Calculated properties

r2SCAN with HSE06 band edges predicts that substitutional N on the O site (NO) in Y3ScO6 [Cmc21, #36] (site 4a at 0 0.48 0.83) has a charge-state transition level (0/-1) referenced to the VBM of 2.10 eV and a charge-state transition level (0/-1) under the CBM of 3.30 eV. r2SCAN meta-GGA predicts that Magnéli phase V6O11 has a magnetisation μ0M of 0.55 T and a spin polarization ratio at the Fermi level of 100 %. HSE06 hybrid DFT gives a F–vacancy defect pair (FO–VHf) in HfO2 [Pca21, #29] (remark: F_O–v_Hf(+1) can rearrange into a lower defect; the host may rearrange around F_O–v_Hf(+1); the host may rearrange around F_O–v_Hf(0); F_O–v_Hf can rearrange into a lower defect) a charge-state transition level (+1/0) referenced to the VBM of 1.15 eV and a charge-state transition level (+1/0) under the CBM of 4.94 eV. r2SCAN meta-GGA gives the (010) surface of LaAsS3 [Pna21] (ending in S over 2 S) an unoccupied surface-state depth (Ec − Ess) of 0.96 eV and a tensile surface stress τ averaged over in-plane directions of 1.0 N/m.